{"compound": "Na₃CrPu₃S₈", "space_group": "R3̄m", "method": "r²SCAN", "V/N [Å3/atom]": 23.8}